Computed values

- ZrCuSiAs(100) surface (P4/nmm, tetragonal), film thickness 3.6 Å: optB88-vdW electron work function 4.8 eV
- Mo3CrN4 (P-3m1, trigonal): RPBE D(E) averaged from about 0.2 eV below to about 0.2 eV above EF 0.479 states/eV per atom
- ordered Zr0.5Ti0.5GeSi(100) surface (C2, monoclinic), film thickness 6.6 Å: PBEsol specific surface energy 1.7 J/m^2
- ZrNiSi2(100) surface (Pmn2_1, orthorhombic), film thickness 3.9 Å: PBE ⟨dNN⟩ 2.429 Å, distance between the top and bottom atomic planes of the slab 2.315 Å, minimum interatomic distance 2.304 Å
- Fe2Co6PdPtNi6 (I4mm, tetragonal): PBE D(E) averaged from about 0.4 eV below to about 0.4 eV above EF 1.074 states/eV per atom, spin polarization near the Fermi level -65.40 %, maximum atom-resolved spin moment 2.814 Bohr magnetons, excess enthalpy over a mechanical mixture of P4mm FeCo3PtNi3 and P4mm FeCo3PdNi3 -1.955 meV per atom
- AsSbSe2Te (R3m, rhombohedral), ultrathin sheet, 2 ML: HSE06@PBE (remark: doubtful) electron affinity (EA) 4.6 eV
- Cu3Ti-type Cu3Sn(100) surface, film thickness 8.5 Å: PBE (remark: doubtful: it includes the strain energy of another functional's geometry) specific surface energy 0.8 J/m^2
- Y2Lu2S3O3 (C2, monoclinic): r2SCAN (remark: doubtful) electron band mass 1.48 m_e
- CrTe (Fm-3m), (001) surface, 14.3 Å film: BLYP D(E) averaged from about 0.2 eV below to about 0.2 eV above EF 0.524 states/eV per atom, spin polarization near the Fermi level 96.12 %, maximum atom-resolved spin moment 3.794 Bohr magnetons
- ordered Ge1.5Si1.5N4 (P-6, hexagonal), neutral Ge antisite on the Si site (GeSi), 28-atom simulation cell: LDA computed widest DOS gap near the Fermi level EF 2.953 eV, computed ε(lowest unoccupied) − ε(highest occupied) 2.953 eV
- TiTa2NbO8(010) surface (Imm2, orthorhombic), film thickness 6.9 Å: PBEsol (remark: doubtful) net spin moment 0.1 μB/atom
- BiF5 (I4/m), Ir substituting for Bi, 1 in 4: PBEsol (remark: doubtful: the moment doesn't fit the electron count, so bands are partly filled on this k-mesh) computed widest DOS gap near the Fermi level EF 1.163 eV, computed ε(lowest unoccupied) − ε(highest occupied) 0.000 eV